[r²SCAN+rVV10] tetragonal BaScTe2F [P4/mmm]: calculated E_gap = 0.5 eV
[BLYP] tetragonal BaAgPO4 [I-4]: calculated E_gap = 2.6 eV
[LDA (VWN)] orthorhombic cadmium fluoride (CdF2) [Pnma]: calculated E_gap = 2.6 eV; vs experimental value: CdF2 (Fm-3m): band gap = 8.0 eV (approximate value)
[B3LYP] R-niobium pentoxide: calculated E_gap = 4.1 eV; vs experimental value: Nb2O5 (amorphous): band gap = 3.4 eV